## Si dangling bond (backed by two Ge and one Si) with B in place of the Si near the interface of HfO2/SiO2 on Si0.75Ge0.25(001) strained to Si, 0.6 Å into the Si0.75Ge0.25 from interface 4, the lower (001) face of Si0.75Ge0.25 against SiO2
TASK results
remark: one site in one model; shallow levels aren't counted
most stable defect charge state with the Fermi energy at the valence-band maximum of Si0.75Ge0.25: 0.00 e
q(EF = E_CBM), Si0.75Ge0.25: -1 e

## an O vacancy with added F near the interface of SiO2 on Si0.75Ge0.25(001) strained to Si, 1.8 Å into the amorphous SiO2 from interface 1
DFT (r2SCAN) results
remark: one site in one model; shallow levels aren't counted; its depth differs with its charge
most stable defect charge state with the Fermi energy at the valence-band maximum of Si0.75Ge0.25: 1 e
q(EF = E_CBM), Si0.75Ge0.25: -1 e